Computed values

| Crystal | Symmetry | Case | Functional | Remark | Result |
|---|---|---|---|---|---|
| Ta$_{2}$MoS$_{5}$Se | - | 2D sheet | PBE | doubtful | E$_{vac}$ − E$_{CBM}$ 5.61 eV |
| Ag1 Er1 Ni4 | No. 216 | -1% biaxial strain in the (001) plane | r2SCAN | doubtful | net magnetization 0.74 μB per atom |